Simulation summary

Negative charge carriers (e⁻) in AgTaWO6 (space group R3, no. 146) was studied in HSE06 + SOC, where its highest power factor over relaxation time (300 K) equals 30 ×10¹⁰ W/(m K² s), its highest power factor over relaxation time (600 K) equals 68 ×10¹⁰ W/(m K² s) and its highest power factor over relaxation time (900 K) equals 100 ×10¹⁰ W/(m K² s).